First-principles data

Compound & System & Functional & Remark & Result \\
\hline
a-SiO2 with a low mass density & reaction Si-O + HF → Si-F + H-O of one molecule with one Si-O bond, representative scissile bond of 1.62 Å, attacked Si center 4-fold coordinated by O, departing O 2-fold by Si with a bond angle of 129° & r2SCAN+rVV10 & this method missed its lab check on reaction energies; the glass is a bond-switching model & ΔG_rxn (25 °C, each gas at 1 bar) 0.72 eV; ΔG_rxn (400 °C, each gas at 1 bar) 1.27 eV; ΔG_rxn (900 °C, each gas at 1 bar) 1.98 eV \\
organosilicate glass (SiCOH) with two methyl groups to three Si (modelled as Si27C18O45H54) & reaction Si-O + H2 → Si-H + H-O of one molecule with one Si-O bond, at one 1.64 Å bond picked as typical, with the attacked Si bonded to 3 O and 1 C, and the leaving O to 2 Si at an angle of 138° to the bond & r2SCAN+rVV10 & this method missed its lab check on reaction energies; the glass is a bond-switching model & ΔG_rxn (25 °C, each gas at 1 bar) 1.70 eV; ΔG_rxn (400 °C, each gas at 1 bar) 2.16 eV; ΔG_rxn (900 °C, each gas at 1 bar) 2.76 eV \\
hydrogenated amorphous silicon-carbon alloy (a-SiC:H) with 42 at.% H (model composition Si40C44H60) & reaction Si-CH3 + H2 → Si-H + CH4 of one molecule with one Si-CH3 bond, one representative site: d(Si–C) = 1.88 Å, attacked Si neighbors 4 C, leaving C neighbors 3 H + 1 Si, ∠Si–C–X = 106°, 108°, 120° from this bond & r2SCAN+rVV10 & this method missed its lab check on reaction energies; the glass is a bond-switching model & reaction Gibbs energy including by-product desorption to the gas phase at 25 °C and 1 bar of each gas -0.20 eV; reaction Gibbs energy including by-product desorption to the gas phase at 400 °C and 1 bar of each gas -0.26 eV; reaction Gibbs energy including by-product desorption to the gas phase at 900 °C and 1 bar of each gas -0.28 eV \\
amorphous SiBCN with 8 at.% H (Si28B24N54C8H10 model) & reaction B-N + H2 → B-H + H-N of one molecule with one B-N bond, B bonded to 1 N and 2 C is attacked and N bonded to 1 B and 2 Si leaves, its back bonds at 98° and 130° to the one 1.46 Å bond chosen for a low TS & r2SCAN+rVV10 & this method missed its lab check on reaction energies; the glass is a bond-switching model; this glass's gap and easiest reactions may be those of defects; the attacked bond doesn't fully break & ΔG_rxn (25 °C, each gas at 1 bar) -0.02 eV; ΔG_rxn (400 °C, each gas at 1 bar) 0.49 eV; ΔG_rxn (900 °C, each gas at 1 bar) 1.20 eV \\